First-principles data

tetragonal Ru₂LaKO₆ (space group P4/mmm, No. 123), strained +6.75% in shear between [100] and [001]
functional: PBE
remark: doubtful
net magnetization: 0.10 Bohr magnetons per atom

tetragonal GaAlN₂ (space group P4/mmm, No. 123)
functional: PET-OMat-S+D3(BJ) (machine-learned potential)
volume per atom: 8.9 Å3/atom

tetragonal InSc₂N₃ (space group I4/mmm, No. 139), uniaxial strain ∥ [001]: -2.25%
functional: SevenNet-0 (machine-learned potential)
strain-induced change in total energy: 5.060 meV/atom
tension-positive uniaxial stress: -6.148 GPa

wolframite TaInO₄
functional: r2SCAN
calculated band gap: 4.21 eV

tetragonal KH₂N (space group P4₂/ncm, No. 138)
functional: PBE+D3(BJ)
lowest q = 0 optical phonon frequency ν_opt (minus sign if imaginary): 47.12 cm⁻¹
direction-averaged optical dielectric constant: 2.847
polarization-averaged long-wavelength refractive index: 1.687
birefringence n∥ − n⊥ relative to the optic axis: -0.093

rhombohedral Al₂NBr (space group R3m, No. 160), at 1 GPa
functional: PBEsol
volume per atom: 17.8 Å3/atom

V₃Se₄, 2D slab
functional: PBEsol
net magnetization: 0.92 Bohr magnetons per atom

monoclinic TiSiO₄ (space group P2, No. 3), uniaxial strain ∥ [010]: +2.25%
functional: r2SCAN
longest Ti–neighbour distance in the first coordination sphere: 1.821 Å

tetragonal Ti₂VHfO₈ (space group P422, No. 89)
functional: MACE-MPA-0 (machine-learned potential)
remark: without LO-TO splitting
highest-frequency Γ mode without LO–TO splitting: 684 cm⁻¹

tetragonal TiZr₂HfO₈ (space group P4̄m2, No. 115), at 4 GPa
functional: PBEsol
a-axis length: 3.510 Å
c: 10.19 Å
calculated density: 7.102 g/cm³
mean NN distance: 2.024 Å
minimum first-shell distance around Hf: 2.042 Å
longest Hf–neighbour distance in the first coordination sphere: 2.042 Å

monoclinic Ru₃CoSi₄ (space group Pm, No. 6), at 4 GPa
functional: PBE
net magnetization: 0.06 Bohr magnetons per atom

CuCo2AlO4 (space group C2/m)
functional: PET-OMAD-S (machine-learned potential)
remark: without LO-TO splitting
highest-frequency Γ mode without LO–TO splitting: 619 cm⁻¹